Simulation summary

| crystal | case | theory | remark | result |
|---|---|---|---|---|
| polar orthorhombic (Pca21) ZrO₂ with Lu on 6.25% of the cation sites and compensating vacancies on 1.56% of the O sites | (001) thin film, +2% epitaxial strain, one Zr₃₀Lu₂O₆₃ SQS supercell, lowest unconstrained path found for ferroelectric switching of 32 f.u. | HSE06 on r²SCAN+rVV10 geometries | - | calculated band gap (at the transition state) 5.12 eV |
| rock salt Al0.75Sc0.25N with Zn on 4.17% of the cation sites and Hf on 4.17% of the cation sites | stress-free, one quasi-random Al32Sc12Hf2Zn2N48 cell | r2SCAN meta-GGA | the same calculation in HSE06 missed its lab check | calculated band gap (counting any defect levels) 1.88 eV |
| perovskite SrZrO3 with 4 Hf for Zr in 8 formula units | one quasi-random cell, stress-free, space group P-1 | HSE06 on r²SCAN+rVV10 geometries | not checked against measurements | calculated band gap 5.55 eV |
| an antiparallel bilayer of CdCl2 on ZrSe2 in AbC AcB stacking | sites lettered from the bottom, anions in capitals, strained to a common lattice | HSE06 on r²SCAN+rVV10 geometries | not checked against measurements | calculated band gap 1.22 eV |
| polar orthorhombic (Pca21) HfO2 with Y on 3.12% of the cation sites and V on 3.12% of the cation sites | stress-free, one quasi-random Hf30YVO64 cell | HSE06 hybrid DFT | not checked against measurements | calculated band gap (counting any defect levels) 3.39 eV |
| (Be, Hf)-codoped GaN in the rocksalt structure (16.7% and 16.7% of cation sites, respectively) | fully relaxed, single Ga₃₂Be₈Hf₈N₄₈ SQS | HSE06 on r²SCAN+rVV10 geometries | this method missed its lab check | calculated band gap (counting any defect levels) 3.23 eV |
| α-In₂Se₃-type Ga₂S₂Se monolayer ordered S-Ga-Se-Ga-S upward | polar start, lower cation fourfold and upper cation sixfold coordinated, relaxed | HSE06 on r²SCAN+rVV10 geometries | not checked against measurements | calculated band gap 1.85 eV |
| antipolar orthorhombic (Pbca) Hf0.5Zr0.5O2 with Sr on 6.25% of the cation sites and compensating vacancies on 3.12% of the O sites | clamped to the polar phase's (001) plane at 0% biaxial strain, in its own lowest orientation, one quasi-random Hf15Zr15Sr2O62 cell | DFT (PBEsol) | not checked against measurements | calculated band gap (counting any defect levels) 3.82 eV |